First-principles data

With transition-state theory on HSE06-D3(BJ)//r²SCAN+rVV10, we obtain for MoCl5 adsorbed on aminated monoclinic HfO2(001), with 3.8 bridging NH2 and 3.8 bridging OH per nm² (1.06 nm² cell) (remark: not checked against measurements; the adsorbed molecule has a nearly broken bond; the slab has a lower form) an Arrhenius E_des for intact molecular desorption at 250 °C of 2.07 eV, a log10 of the first-order rate constant for molecular desorption in s⁻¹ at 150 °C of -6.1, a log10 of the first-order rate constant for molecular desorption in s⁻¹ at 250 °C of -1.3, a log10 of the first-order rate constant for molecular desorption in s⁻¹ at 350 °C of 1.9 and a log10 of the first-order rate constant for molecular desorption in s⁻¹ at 450 °C of 4.1. With r²SCAN+rVV10, we obtain for the reaction [C4H9S]* + WOCl4 → Cl* + [C4H9S]WOCl3* at a full inhibitor layer of butanethiol (bound by BuSH → C4H9S* + ½ H2; 5.6 per nm²), less one molecule per cell, on TiN(100) (clean surface) (1.78 nm² supercell) (remark: other bonds change too; the reference layer relaxed to a lower form) a d(W–S) of the reacting pair at the TS of 2.32 Å, a d(Cl–Ti) of the reacting pair at the TS of 2.36 Å and a d(W–Cl) of the reacting pair at the TS of 3.21 Å. Calculations on tricarbonyl(1,3-cyclohexadiene)ruthenium adsorbed on a full inhibitor layer of pyridine (bound by pyridine → C5H4N* + ½ H2; 4.7 per nm²), less one molecule per cell, on pristine Cu(111) (1.48 nm² supercell) with r²SCAN+rVV10 (remark: not checked against measurements) yield an adsorption energy for molecular (undissociated) adsorption, negative if favourable of -0.67 eV. Calculations on the reaction RuO4 → RuO3* + O* on pristine Ru(101̄0) (0.92 nm² supercell) with RPBE//r²SCAN+rVV10 (remark: r2SCAN+rVV10 missed its lab check on barriers; a bond of the adsorbed molecule is much longer than in the gas; a higher saddle may lie on the way; its electronic state is in doubt; other bonds change too; r2SCAN+rVV10's magnetism here may be an artefact) yield a reaction barrier from the adsorbed state of 0.49 eV. With rev-vdW-DF2//r²SCAN+rVV10, we obtain for bis(ethylcyclopentadienyl)ruthenium adsorbed on a full inhibitor layer of (dimethylamino)trimethylsilane (bound by SiMe3(NMe2) + H* → SiC3H9* + C2H7N; 2.7 per nm²), less one molecule per cell, on amorphous MoO3 with 4.1 OH per nm² (a model of molybdenum's native oxide) (1.46 nm² cell) (remark: not checked against measurements; one patch of a glass that a learned potential made) an adsorption energy for molecular (undissociated) adsorption, negative if favourable of -1.07 eV. With r²SCAN+rVV10, we obtain for SiH2I2 adsorbed on a full inhibitor layer of aniline (bound by aniline → C6H6N* + ½ H2; 2.7 per nm²), less one molecule per cell, on pristine W(110) (1.48 nm² supercell) a nearest-neighbor distance from the molecule's H to surface W of 1.84 Å, a nearest-neighbor distance from the molecule's Si to surface W of 2.44 Å, a precursor Si height relative to the top of the undisturbed layer (highest heavy atom) of -0.4 Å and a net molecular charge in the adsorbed state (Bader partitioning) of -1.07 e. Calculations on the reaction O-H* + Ru(EtCp)(dmpd) → O-Ru(EtCp)* + Hdmpd (Ru(EtCp)(dmpd) = (2,4-dimethylpentadienyl)(ethylcyclopentadienyl)ruthenium) on hydroxylated (1̄11) surface of monoclinic ZrO₂, with 4.5 bridging OH groups per nm² (surface cell area 1.33 nm², p = 10 Pa) with transition-state theory on ωB97M-V//r²SCAN+rVV10 (remark: r2SCAN+rVV10 missed its lab check on sticking probabilities) yield a common logarithm of the net per-site reaction rate in s⁻¹ at 150 °C, competition from other reactions ignored of -6.4, a common logarithm of the net per-site reaction rate in s⁻¹ at 250 °C, competition from other reactions ignored of -5.2, a common logarithm of the net per-site reaction rate in s⁻¹ at 350 °C, competition from other reactions ignored of -4.3 and a common logarithm of the net per-site reaction rate in s⁻¹ at 450 °C, competition from other reactions ignored of -3.7. With HSE06-D3(BJ)//r²SCAN+rVV10, we obtain for the reaction O-H* + HfCl4 → O-HfCl3* + HCl at a full inhibitor layer of aniline (bound by aniline + OH* → C6H6N* + H2O; 3.3 per nm²), less one molecule per cell, on (0001)-oriented hexagonal La₂O₃ with a hydroxyl-terminated surface carrying 10.0 OH sites per nm² (1.20 nm² supercell) (remark: not checked against measurements; from a constrained structure, not a true saddle; the slab has a lower form; the surface has many forms, and lower ones may exist; the true top may be higher) a TS energy relative to separated reactants of -1.40 eV, a reaction barrier from the adsorbed state of 0.56 eV and a shift of the transition-state energy by the inhibitor, inhibited less uninhibited surface, each at its best site of 1.34 eV. With rev-vdW-DF2//r²SCAN+rVV10, we obtain for the reaction O-H* + Hf(NO3)4 → O-Hf(NO3)3* + HNO3 on wurtzite CoO(0001) with 5.7 bridging OH per nm² (a model of cobalt's native oxide) (1.40 nm² cell) (remark: r2SCAN+rVV10 missed its lab check on barriers; a lower path may exist; this method nearly closes the oxide's gap) a TS energy relative to separated reactants of -1.19 eV. Calculations on the reaction Ru(tmm)(CO)3 → RuC7H6O3* (in which its C bonds to the surface's O; Ru(tmm)(CO)3 = tricarbonyl(trimethylenemethane)ruthenium) on clean, unfunctionalized surface of amorphous Al₂O₃ (1.11 nm² supercell) with r²SCAN+rVV10 (remark: this method missed its lab check on barriers; one patch of a glass that a learned potential made; the adsorbed molecule has a nearly broken bond) yield a reaction barrier from the adsorbed state of 0.71 eV. With r²SCAN+rVV10, we obtain for the reaction C4H9S* → C4H9* + S* at a full inhibitor layer of butanethiol (bound by BuSH → C4H9S* + ½ H2; 5.0 per nm²) on Mo(110), with half a layer of O in threefold hollows (2×1) (1.82 nm² cell) (remark: this method missed its lab check on layers' densities and losses) an activation energy barrier of 1.01 eV. With transition-state theory on ωB97M-V//r²SCAN+rVV10, we obtain for the reaction O-[C3H9Si]* + Si(NCO)4 → O-Si(NCO)3* + [C3H9Si]NCO at a full inhibitor layer of (dimethylamino)trimethylsilane (bound by SiMe3(NMe2) + H* → SiC3H9* + C2H7N; 2.8 per nm²) on amorphous SiO2 with 4.1 OH per nm² (1.45 nm² cell, gas at 10 Pa) (remark: not checked against measurements; an unconfirmed saddle; one patch of a glass that a learned potential made; the slab has a lower form; with estimated vibrations) an Arrhenius activation energy for reaction from the adsorbed state (250 °C) of 2.37 eV, a lg(k/s⁻¹) for the reaction starting from the adsorbed state, 250 °C of -12.8, a decadic logarithm of the reverse reaction rate constant, k in s⁻¹, at 250 °C of -10.7 and a log10 of the reactive sticking probability at 250 °C of -23.2. Calculations on the reaction C2H3O2* + H2 → AcOH + H* at a full inhibitor layer of acetic acid (bound by AcOH + OH* → C2H3O2* + H2O; 3.4 per nm²) on amorphous WO₃ with an OH density of 4.1 nm⁻², as a model of native W oxide (1.46 nm² supercell) with ωB97M-V//r²SCAN+rVV10 (remark: r2SCAN+rVV10 missed its lab check on layers' densities and losses; from a constrained structure, not a true saddle; one patch of a glass that a learned potential made; the reference surface relaxed to a lower form) yield a reaction barrier from the adsorbed state of 1.20 eV and a TS energy relative to separated reactants of 1.07 eV. Calculations on the reaction CoCp(CO)2 → Co(C5H5)(CO)* + CO* (CoCp(CO)2 = dicarbonyl(cyclopentadienyl)cobalt) at a full inhibitor layer of (dimethylamino)trimethylsilane (bound by SiMe3(NMe2) → SiC5H14N* + ½ H2; 2.0 per nm²) on bare Co(0001) (1.47 nm² cell) with optB88-vdW//r²SCAN+rVV10 (remark: not checked against measurements) yield a ΔE, separated reactants → adsorbed products of -1.77 eV. Calculations on the reaction Ru(EtCp)2 → Ru(EtCp)* + EtCp* (Ru(EtCp)2 = bis(ethylcyclopentadienyl)ruthenium) at a full inhibitor layer of aniline (bound by aniline → C6H6N* + H*; 2.7 per nm²), less one molecule per cell, on bare NiSi(010) slab cut from the Pnma cell with b as its shortest edge (1.13 nm² supercell) with r²SCAN+rVV10 (remark: not checked against measurements; crowded by its periodic images; from a constrained structure, not a true saddle; the slab has a lower form) yield a reaction barrier from the adsorbed state of 1.10 eV. Calculations on H2 adsorbed on Si(100)-(2×1), with one H on each dimer atom, carrying the product of Mo(C6H6)2 → Mo(C6H6)* + C6H6 (1.18 nm² supercell) with r²SCAN+rVV10 (remark: a bond of the adsorbed molecule is much longer than in the gas; the precursor's own reaction is doubtful) yield an adsorption-induced change in cell dipole moment, positive with the positive end outward of 0.27 e Å, a zero-point correction to the adsorption energy, ΔE_ZPE of 0.15 eV and a harmonic-limit adsorption entropy at 250 °C, 1 bar of -126 J/(mol K).